Computed values

Sb migration by the interstitial mechanism in zinc-blende GaP [F-43m] (path: the lowest for long-range travel, charge +1) was studied in DFT-HSE06 (remark: a rival form or path lies close; not checked against measurements), where its lowest principal value of the saddle's elastic dipole less the ground state's orientation average (positive if it expands the crystal) equals -9.6 eV, its middle principal value of the saddle's elastic dipole less the ground state's orientation average (positive if it expands the crystal) equals -2.8 eV and its highest principal value of the saddle's elastic dipole less the ground state's orientation average (positive if it expands the crystal) equals 6.2 eV.

Within rev-vdW-DF2, AlClI(ads) → AlI(ads) + Cl(ads) on Al/Cu-terminated θ-CuAl₂(101) (remark: this method puts whole depositions too far uphill) is found to have a reaction energy (each species adsorbed separately) of -0.02 eV.

The reaction PCl3(g) → PCl2* + Cl* (dissociative adsorption; PCl2 goes to the Si adatom and Cl to the Si rest atom) at an adatom and the nearest rest atom (bare Si and bare Si) on clean (111) surface of silicon in its 2×2 adatom reconstruction (1.54 nm² supercell) was studied in transition-state theory on HSE06-D3(BJ)//r2SCAN+rVV10 (remark: r2SCAN+rVV10 missed its lab check on barriers), where its log10 of the rate of crossing the barrier in s⁻¹ (from the gas at 1 Torr, per free site, 400 °C) equals 3.8, its log10 of the rate of crossing the barrier in s⁻¹ (from the gas at 1 Torr, per free site, 600 °C) equals 3.3, its log10 of the rate of crossing the barrier in s⁻¹ (from the gas at 1 Torr, per free site, 800 °C) equals 2.9, its log10 of the rate of crossing the barrier in s⁻¹ (from the gas at 1 Torr, per free site, 1000 °C) equals 2.7, its log10 of the rate constant of crossing the barrier in s⁻¹ (from the adsorbed state, 400 °C) equals 9.5 and its log10 of the rate constant of crossing the barrier in s⁻¹ (from the adsorbed state, 600 °C) equals 10.0.

A Ga atom (bonded to 4 O at 1.80 to 1.90 Å) in Ga-Zn-O in the amorphous phase (Ga:Zn at. ratio 5:1) (undefected host, quenched structure no. 7) was studied in LAK on r2SCAN geometries (remark: such values missed their lab check; a learned potential made the glass), where its quadrupole coupling C_Q of ⁷¹Ga equals 15.8 MHz.

Within r2SCAN with a full core hole, an O atom (neighbours Ga at 1.85 Å (which has 4 O), Zn at 1.93 Å (4 O), Zn at 1.96 Å (4 O); 3.1 Å from the defect) at an O vacancy (charge 0; the missing O was bonded to 4 Zn; nearest metals Zn at 1.6 Å, Zn at 1.7 Å, Zn at 1.9 Å, Zn at 2.4 Å and Zn at 3.1 Å) in Ga-Zn-O in the amorphous phase (Ga:Zn at. ratio 1:5) (remark: such values missed their lab check; a learned potential made the glass) is found to have a shift of the onset of the O K-edge absorption (relative to the same atom without the defect) of -0.20 eV and a shift of the centroid of the O K-edge absorption (relative to the same atom without the defect) of 0.23 eV.

The Si_C–Cᵢ pair in 4H-SiC (4H polytype, charge +1, spin 1/2, on the quasi-cubic site of C, about Cs symmetry, nucleus: Si with 4 C at 1.80 to 1.89 Å, 1.8 Å from the atom with the most spin) was studied in DD-PBE0 on HSE06 geometries (remark: this charge is never the stable one; the isotropic part lacks core polarization), where its isotropic ²⁹Si hyperfine coupling a equals 21.6 MHz and its axial ²⁹Si hyperfine coupling b (A∥ = a + 2b) equals 0.67 MHz.

A C atom (in C6H17HfN2O; bonded to 2 H, N and C; C-N 1.49 Å, C-C 1.52 Å) of the adsorbed product of the step O-Hf(NEtMe)3* + H2O → O-Hf(NEtMe)2(OH)* + HNEtMe (earlier: Hf(NEtMe)4 binds at O-H and loses NEtMe as HNEtMe) on non-crystalline InGaZnO₄ carrying 6.9 OH per nm² of surface (adsorbate coverage of 0.86 per nm²) was studied in r2SCAN ΔSCF on r2SCAN+rVV10 geometries (remark: its lab check passed, but had no case like this; one small patch, and a learned potential made the glass; the surface is metastable, as it has a lower form; the product may have lower forms), where its core-level C 1s binding energy (from the vacuum level of the adsorbate-free surface, calibrated to one measured line) equals 290.16 eV.

Within r2SCAN with a full core hole, an O atom (neighbours In at 2.04 Å (which has 6 O), In at 2.09 Å (6 O), In at 2.09 Å (5 O)) in In-Zn-O in the amorphous phase (In:Zn at. ratio 5:1) (quenched structure 5, no defects, broadening of 1 eV, energy axis shifted so the ZnO peak matches experiment) (remark: such values missed their lab check; a learned potential made the glass) is found to have an onset of the O K-edge absorption (where the cross-section reaches 0.25 Mb) of 531.21 eV, a centroid of the O K-edge absorption (over 528 to 548 eV) of 538.54 eV, a peak energy of the O K-edge absorption (1st of 4 peaks) of 532.8 eV, a peak energy of the O K-edge absorption (2nd of 4 peaks) of 537.5 eV, a peak energy of the O K-edge absorption (3rd of 4 peaks) of 539.8 eV and a peak energy of the O K-edge absorption (4th of 4 peaks) of 542.7 eV.